When an O atom (bonded to 3 In and 1 Zn at 2.02 to 2.19 Å) in amorphous InZnO_x (In/Zn = 2/1) (defect-free, quenched sample 6) is calculated with DFT (r2SCAN) (remark: such values missed their lab check; a learned potential made the glass; the sign means little, as η is near 1), the ¹⁷O QCC (C_Q) is -1.68 MHz and the asymmetry ηQ of the quadrupole coupling tensor is 0.90.
When a single H substituting for one O in amorphous In–Si oxide of composition In:Si = 5:1 is calculated with HISS (remark: a learned potential made the glass; not checked against measurements; some of its traps are shallow in r2SCAN, and may ionise in a larger cell; leaves out sites that trap nothing; at some sites another trap is over 1 eV lower), the σ[ε(+1/-1)], site-to-site is 0.35 eV and the site-to-site variation (standard deviation) of the +1/-1 level, after any energetically favorable hop at each charge is 0.30 eV.
We ran DFT (PBEsol) on the band of the Al-O stretch of O bonded to three Al and Hf (mixed with the motion of the slab's own bonds; antisymmetric Al-O stretch of O bonded to two Al and Hf; one mode per cell) at the reacting site before the step HfCl3* → HfCl2* + Cl* (earlier: HfCl4 dissociates at its bond to Cl) on bare α-Al2O3(0001) slab (1.4 nm² cell) (remark: other bonds also changed, which the equation doesn't show) and found that its ⟨d⟩ of the stretching bonds is 1.852 Å.
We ran one-shot HSE06 on r²SCAN+rVV10 orbitals and geometries on an unsupported (-111) nanosheet comprising 6 cationic layers of m-HfO2 (P21/c) (2×1 cell, bare, doped with 2 La for Hf and 1 O vacancy per 87 Å² cell, dopants in the outermost cation layer) (remark: not checked against measurements) and found that its reaction energy for La doping that consumes hexagonal La2O3 and yields monoclinic HfO2 is -0.736 eV per La.
When an Ag_Si center in iridium monosilicide in #62 is calculated with DFT (r2SCAN), the partial charge on silver from Bader analysis is 0.04 e, the Ag site moment, m(Ag) is 0 μB, the relaxation volume is 6.2 Å³, the shortest silver-iridium distance is 2.65 Å and the shortest silver-silicon distance is 2.69 Å.
We ran harmonic transition-state theory on RPBE//rev-vdW-DF2 on the reaction Si2Cl6* → SiCl2SiCl3* + Cl* on Ni/Si-terminated NiSi(111) precovered with 5.2 Cl per nm² (1.16 nm² cell) (remark: the barrier may be too high, as the path starts above the reactants' lowest state; the layer rearranges into a higher form than its reference, and a lower one may exist; the search may have missed a lower arrangement of the layer; may be too fast, as any rise to the separated fragments isn't counted; the reactant is unbound in this method, so this means little) and found that its log10 of the rate constant of the forward reaction in s⁻¹ at 200 °C is -15.4, its log10 of the rate constant of the forward reaction in s⁻¹ at 300 °C is -10.6 and its log10 of the rate constant of the forward reaction in s⁻¹ at 400 °C is -7.3.
When the reaction Si3H8* → SiH3SiH2SiH2* + H* on Si-terminated PtSi(011) (axes b < a < c) precovered with 3.8 CH3 per nm² (1.58 nm² cell) is calculated with rev-vdW-DF2, the Si-H separation at the saddle point for the dissociating bond is 1.71 Å, the ν‡ (magnitude of the imaginary frequency, fixed slab) is 265 cm-1, the q_Bader(ads) at the TS is -0.28 e and the ZPE correction to Ea,fwd is -0.05 eV.
When a free-standing 1.83 nm thick (100) film of TaP in I41md (11 atomic layers, 300 K, current along [001]) is calculated with DFT (r2SCAN) (remark: not checked against measurements; magnetic here, unlike the bulk, perhaps spuriously; functionals differ widely on its moments; very sensitive to the Fermi level), the ballistic conductance per unit width is 1.62 G₀/nm, the ballistic conductance per unit cross-sectional area is 0.0687 ×10¹⁵ S/m², the ratio of ballistic conductance per cross-sectional area to that of the bulk is 2.92, the conductivity normalised by its bulk value at the same constant τ is 1.61 and the ratio of majority-spin to total ballistic conductance is 63 %.
We ran B3LYP-D4/C-PCM on the cleavage of the Si-H bond of SiH(GeH3)2-H (a cluster model of SiGe) by OH⁻ with N(CH3)4⁺ in aqueous solution (3 further explicit waters, etchant at 1 mol/L, its parts already together, associative path) (remark: this method missed its lab check; rough, as its top isn't a saddle) and found that its Gibbs free energy rise ΔG (25 °C, between the two barrier-defining points of ωB97M-V) is 88.9 kJ/mol.
When a primary Ga recoil in gallium nitride in #186 (wurtzite structure, bonded to 4 N, 192-atom cell at 0 K, kicked along [-0.7 1 -0.3 0.12], 50° from pointing at a bonded neighbour, on a line that passes 0.8 Å from the Ga atom 3.1 Å ahead) is calculated with r²SCAN molecular dynamics (remark: not checked against measurements; from the kinematics of one head-on collision with a free atom), the threshold H ion energy for any lasting displacement damage is 609 eV, the threshold He ion energy for any lasting displacement damage is 167 eV, the threshold B ion energy for any lasting displacement damage is 73.6 eV, the threshold F ion energy for any lasting displacement damage is 50.8 eV, the threshold Ar ion energy for any lasting displacement damage is 36.9 eV and the threshold As ion energy for any lasting displacement damage is 34.2 eV.
When a Ga atom (neighbours O at 1.83, 1.84 and 1.87 Å; H at 1.62 Å; nearest metal Ga at 3.08 Å; 1.62 Å from the defect) at interstitial H (charge -1; as H on metal; nearest metals Ga at 1.6 Å, In at 2.0 Å, In at 3.3 Å, Ga at 3.4 Å and Ga at 3.5 Å) in amorphous InGaO_x (In/Ga = 1/5) is calculated with DFT (r2SCAN) (remark: not checked against measurements; a learned potential made the glass; usually not the lowest form at this charge; without the cell's charged background, about 0.2 eV higher per unit of positive charge; with the core hole its sign may differ), the initial-state contribution to the Ga 1s binding energy shift from the average over Ga atoms in the defect-free film is -0.04 eV and the initial-state Ga 1s core-level binding energy shift relative to the same atom in the defect-free structure is -0.12 eV.
When gaseous Ta((CH3)3CN)(N(CH3)2)2(NH2NH) is calculated with ωB97X-D3(BJ), the permanent dipole moment is 3.37 D.